DFT results

| compound | case | functional | remark | Hf 4f7/2 BE shift from the substrate signal [eV] |
|---|---|---|---|---|
| amorphous HfO₂ surface at a coverage of 6.7 OH per nm² | Hf atom (in C7H11HfN; bonded to N and 5 C, and to 3 O of the surface) of the adsorbed product of the step O-H* + O-Hf(C5H5)(NMe2)2* → (O)2Hf(C5H5)(NMe2)* + HNMe2 (earlier: HfCp(NMe2)3 binds at O-H and loses NMe2 as HNMe2), adsorbed at a surface density of 0.84 × 10¹⁴ per cm² | HSE06 ΔSCF on r2SCAN+rVV10 geometries | its lab check passed, but had no case like this; one small patch, and a learned potential made the glass; the product may have lower forms; less sure for a transition metal in a compound | 0.03 |